Simulation summary

Co₅Ga₆Mn [Immm] by DFT-r2SCAN -> shear modulus of elasticity 69 GPa, Young's modulus (Y) 183 GPa
MnCo2Ga4 [R-3m] by DFT-r2SCAN -> shear modulus of elasticity 69 GPa, Young's modulus (Y) 179 GPa
Na₄NiO₈Sb₂ [P2₁/c] by r2SCAN+U -> shear modulus of elasticity 13 GPa, Young's modulus (Y) 34 GPa
HgCd2S3 [Cc] by DFT-r2SCAN -> shear modulus of elasticity 16 GPa, Young's modulus (Y) 45 GPa
NiO₃Ta [P1̄] by r2SCAN+U -> shear modulus of elasticity 85 GPa, Young's modulus (Y) 222 GPa
Cr₄CuInS₈ [F4̄3m] by DFT-r2SCAN -> shear modulus of elasticity 41 GPa, Young's modulus (Y) 107 GPa
CaCuN [P4/mmm] by r2SCAN+rVV10 -> shear modulus of elasticity 57 GPa, Young's modulus (Y) 144 GPa
BeGaInSe₄ [I4̄] by r2SCAN+rVV10 -> shear modulus of elasticity 28 GPa, Young's modulus (Y) 71 GPa
Al₃CoLu₂ [P6₃/mmc] by DFT-r2SCAN -> shear modulus of elasticity 73 GPa, Young's modulus (Y) 175 GPa
InNiSb [F4̄3m] by DFT (LDA) -> shear modulus of elasticity 39 GPa, Young's modulus (Y) 103 GPa
PrLuO3 [Pnma] by DFT-r2SCAN -> shear modulus of elasticity 76 GPa, Young's modulus (Y) 196 GPa
BrCrSe [Pmmn] by r2SCAN+rVV10 -> shear modulus of elasticity 24 GPa, Young's modulus (Y) 58 GPa